Calculated properties

Crystal & Symmetry & Theory & Remark & Net moment [μB/atom] \\
\hline
monoclinic SrAgAsO₄ & P2₁ & DFT-HSE06 & - & 0.00 \\
monoclinic intermetallic Fe₄Pt₅Zn & C2/m & DFT-r2SCAN & - & 1.46 \\
trigonal GeAs₄Te₇ & P3̄m1 & vdW-DF3-opt2 & - & 0.00 \\
cubic intermetallic LaBi & Fm3̄m & DFT-PBEsol & - & 0.00 \\
triclinic cobalt cadmium arsenide (CoCd₁₂As₂₃) & P1 & r²SCAN+rVV10 & - & 0.00 \\
tetragonal Ba₂CuO₂Cl₂ & I4/mmm & r²SCAN+rVV10 & - & 0.00 \\
orthorhombic Ba₄MgSi₂N₆ & Fddd & DFT-r2SCAN & - & 0.00 \\
Sr2PtGa & R3m & optB86b-vdW & - & 0.00 \\
tetragonal cerium indium germanide (Ce₂InGe₂) & P4/mbm & DFT-r2SCAN & the magnetic order is undecided & 0.00 \\
BaZn & Pm-3m & DFT-r2SCAN & - & 0.00 \\
tetragonal SrBi₂Ta₂O₉ & - & r²SCAN+rVV10 & - & 0.00 \\
orthorhombic gadolinium nickel oxide (Gd₂Ni₂O₅) & Ima2 & r²SCAN+U & - & 0.00 \\
monoclinic Sb₄P₃O₁₆Se & Cm & vdW-DF-cx & the magnetic order is undecided & 0.04 \\
tetragonal scandium gallium antimonide (Sc₅Ga₂Sb) & I4/mcm & r²SCAN+rVV10 & - & 0.26 \\
orthorhombic potassium vanadium oxide (KV₈O₁₄) & Pmc2₁ & DFT-r2SCAN & the magnetic order is undecided & 0.00 \\
Sr3InP3 & Pnma & DFT-r2SCAN & - & 0.00 \\
orthorhombic Li₂GeO₃ & Cmc2₁ & HSE06+D3 & - & 0.00 \\
monoclinic zinc titanium tin oxide (Zn₈TiSn₁₅O₄₀) & Cm & HSEsol & - & 0.00 \\
monoclinic uranium rhodium germanide (U₂RhGe₂) & C2/m & DFT-r2SCAN & the magnetic order is undecided & 0.00 \\
YAG (Y₃Al₅O₁₂) & Ia3̄d & DFT-PBEsol & - & 0.00 \\
cubic intermetallic CoZn₄ & P2₁3 & r²SCAN+rVV10 & - & 0.00 \\
orthorhombic BiNbO₄ & - & DFT-HSE06 & - & 0.00 \\
rhombohedral Tl₂SnAs₂O₆ & R3̄m & r²SCAN+rVV10 & - & 0.00 \\
triclinic sodium cobalt oxide (Na₃CoO₃) & P1̄ & r²SCAN+U & - & 0.00 \\
hexagonal titanium silver carbide (Ti₄AgC₃) & P6₃/mmc & DFT-PBEsol & - & 0.00 \\
tetragonal CuSbAs₂ & I4̄2d & HSE06+D3 & - & 0.00 \\
cubic titanium zinc oxide (Ti₃Zn₃O) & Fd3̄m & DFT-PBEsol & - & 0.00 \\
indium antimonide (InSb) & - & DFT-PBEsol & - & 0.00 \\
tetragonal intermetallic MnCoAl₂ & P4/mmm & DFT-r2SCAN & - & 0.64 \\
cubic silver gallium oxide (AgGa₅O₈) & F4̄3m & DFT-r2SCAN & - & 0.00 \\
orthorhombic intermetallic TbCuZn₂ & Cmcm & DFT-r2SCAN & 4f moments left out & 0.00 \\
triclinic Sr₇CoRh₈Te₈O₄₈ & P1 & DFT-r2SCAN & the magnetic order is undecided & 0.15 \\